Calculated properties

Crystal & Symmetry & Case & Theory & Remark & Magnetization M [μ_B/atom] \\
\hline
YFeCrSi2 & I-4m2 & - & r²SCAN & - & 0.78 \\
Hf2CrN3 & I4/mmm & - & MS-B86bl & - & 0.43 \\
TaRu3Co2Al4 & Amm2 & (010) surface, 4.2 Å film & PBEsol & - & 0.16 \\
Ca2FeN2(001) surface & C2/m & film thickness 5.6 Å & HSE06 & not the ground state & 0.54 \\